First-principles data

At the DFT-HSE06 level, orthorhombic Mn$_{3}$MgSTe$_{3}$ in Amm2 (remark: not the ground state) shows a largest spin moment on one atom of 4.572 μB.
According to MACE-MPA-0 (machine-learned potential), La2Ru2Zn in Immm (remark: doubtful: the cell is unstable against strain in DFT) has a shear modulus (Hill average) of 8.95 GPa, a Young's modulus (Hill average) of 25.98 GPa, a Poisson's ratio (Hill average) of 0.451, a longitudinal speed of sound in a polycrystal of 3.463 km/s, a transverse speed of sound in a polycrystal of 1.040 km/s and an elastic Debye temperature of 126.2 K.
At the r2SCAN+D3(BJ)-ATM level, orthorhombic AuAgY$_{2}$Sr$_{2}$Se$_{2}$Te$_{4}$ in Amm2 shows a formation energy of -1.53 eV per atom.
At the DFT-r2SCAN level, orthorhombic In$_{2}$GaZnAu$_{4}$Ca$_{2}$ in C222 shows a formation energy of -0.55 eV per atom.